Computed values

isolated system of two neutral indium atoms, lowest unrestricted SCF solution located by scalar-relativistic r2SCAN => net number of unpaired spins at a separation of 0.35 Å 2, net number of unpaired spins at a separation of 0.4 Å 2, net number of unpaired spins at a separation of 0.45 Å 2, net number of unpaired spins at a separation of 0.6 Å 0.00, net number of unpaired spins at a separation of 0.7 Å 0.00, net number of unpaired spins at a separation of 0.8 Å 0.00
isolated Cr⁰–Ni⁰ atom pair, lowest unrestricted SCF solution located by scalar-relativistic r2SCAN => net number of unpaired spins at a separation of 0.25 Å 4, net number of unpaired spins at a separation of 0.3 Å 2, net number of unpaired spins at a separation of 0.35 Å 2, net number of unpaired spins at a separation of 0.4 Å 2, net number of unpaired spins at a separation of 0.45 Å 0.00, net number of unpaired spins at a separation of 0.5 Å 0.00